When rocksalt MgO with 1 Mg replaced by Sr in a supercell of 16 formula units (stress-free, space group Im-3m, pseudocubic axes a ≤ b ≤ c) is calculated with PBEsol (remark: the same calculation in r2SCAN+rVV10 missed its lab check), the soft TO mode frequency for E ∥ a is 249 cm⁻¹, the soft-mode wavenumber along b is 249 cm⁻¹, the soft-mode frequency along the c axis is 249 cm⁻¹, the fraction of the a-axis ionic permittivity due to the soft mode is 0.17, the b-axis soft-mode contribution normalized to the b-axis ionic dielectric constant is 0.17 and the proportion of the ionic dielectric response along c arising from the soft phonon is 0.17.
We ran r2SCAN with HSE06 band edges on interstitial Ni in C in Fd-3m (in the growth that favours it most, with chemical potentials relative to the elements of 0 eV for Ni) (remark: a lower state may be missing; not checked against measurements) and found that its formation energy E_f of the defect with charge +1 for a Fermi level at the top of the valence band is 13.60 eV and its formation energy E_f of the defect with charge 0 for a Fermi level at the top of the valence band is 14.36 eV.